hybrid DFT (HSE06) run on SbCrF6 [R-3, No. 148] (remark: doubtful: it relaxed to a cell whose proportions differ from the given one's by over 8%) finished: computed energy gap = 4.3 eV
DFT (r2SCAN) run on barium strontium calcium selenide (BaSr2CaSe4) [P2/m, No. 10], -1% uniaxial strain parallel to [100] finished: volume per atom = 31 Å^3/atom
hybrid DFT (HSE06) run on iridium indium boride (Ir2In2B) [Immm, No. 71] finished: bulk modulus = 168 GPa
PET-OMat-S (machine-learned potential) run on lanthanum iron antimonide (La3FeSb) [P4mm, No. 99] finished: G_Hill = 12.11 GPa, polycrystalline Young's modulus (Hill) = 33.28 GPa, elastic stiffness coefficient c11 = 62.11 GPa, elastic stiffness coefficient c12 = 34.50 GPa, elastic stiffness coefficient c13 = 30.16 GPa, elastic stiffness coefficient c33 = 85.84 GPa
WC run on lithium barium zirconium sulfide (Li2Ba2ZrS5) [C2/m, No. 12], (001) in-plane biaxial strain of +1%, no out-of-plane cell relaxation finished: E_strained − E_unstrained = 1.777 meV atom⁻¹, ⟨σ_∥⟩ (tension positive) = 1.223 GPa
WC run on CuTl2PS2 [I-4m2, No. 119] finished: volume per atom = 24 Å^3/atom
WC run on Pd2AgSn [P4/mmm] (remark: doubtful) finished: average Fermi velocity = 6.641 10⁵ m/s
MACE-MPA-0 (machine-learned potential) run on Ba2BiSbO6 [R-3] finished: softest optical mode frequency at q = 0 (negative if unstable) = 43.87 cm^-1
hybrid DFT (HSE06) run on La3Y3Li3Mg2Al [Imm2, No. 44], keeping the La3Y3Zn3Mg2Al lattice finished: computed energy gap = 0.0 eV
DFT-PBEsol run on W2GeC [P6_3/mmc, No. 194] finished: bulk modulus = 252 GPa
PET-OMat-S (machine-learned potential) run on zirconium indium nitride (Zr2InN) [P6_3/mmc, No. 194], -0.75% uniaxial strain parallel to [0001] finished: softest optical mode frequency at q = 0 (negative if unstable) = 60.39 cm^-1
M08-HX run on Li2InAlSeS3 [P1] finished: computed energy gap = 6.0 eV
PET-OMat-S+D3(BJ) (machine-learned potential) run on Al7NP3As3 [R3m] finished: bulk modulus = 85 GPa
r2SCAN+rVV10 run on MoOBr2I2 [C2/m, No. 12], +0.75% equibiaxial strain in (001) finished: maximum first-shell bond length around iodine = 2.712 Å, out-of-plane strain normal to (001) = -0.321 %
SevenNet-l3i5 (machine-learned potential) run on intermetallic In2Al [I4/mcm, No. 140] (remark: doubtful: it relaxed to a cell whose proportions differ from the given one's by over 8%; without LO-TO splitting) finished: maximum zone-center phonon frequency (no LO-TO splitting) = 254 cm^-1
LDA (VWN) run on In2SeS [Cm, No. 8], -1% uniaxial strain parallel to [010] finished: computed minimum vertical band gap = 1.338 eV
DFT (r2SCAN) run on sodium silver titanium selenide (NaAg3TiSe4) [P-43m, No. 215] finished: hole effective mass (harmonic mean over directions) = 0.624 m₀
hybrid DFT (HSE06) run on SnSi3O8 [C2/m, No. 12] finished: computed energy gap = 5.5 eV
DFT-PBEsol run on RbNaMg2As2 [P4mm] finished: bulk modulus = 23 GPa
DFT (r2SCAN) run on magnesium cadmium sulfide (Mg3CdS4) [P-43m, No. 215] finished: volume per atom = 23 Å^3/atom
hybrid DFT (HSE06) run on intermetallic ZrTa2Ti3 [P4/mmm, No. 123] finished: ΔE_f = 0.1 eV per atom
DFT (r2SCAN) run on SrPbSn2O6 [Imm2] finished: CBM effective mass = 0.47 m₀
DFT (r2SCAN) run on wurtzite ZnS [P6_3mc, No. 186] finished: lattice thermal conductivity at room temperature, averaged over x, y and z = 36.08 W/m·K, lattice thermal conductivity κ_⊥ (normal to c) at room temperature = 35.17 W/m·K, κ_L,c(300 K) = 37.91 W/m·K, average lattice thermal conductivity of the isotopically pure crystal at room temperature = 40.11 W/m·K [measured: ZnS (F-43m): thermal conductivity 27.2 W/(m K) (298 K, multispectral-grade CVD), thermal conductivity 27 W/(m K) (m-ZnS grade); ZnS (wurtzite, P63mc): thermal conductivity 27 W/(m K) (in the basal plane)]
r2SCAN-L run on intermetallic IrRe3 [Pm-3m, No. 221] finished: volume per atom = 15 Å^3/atom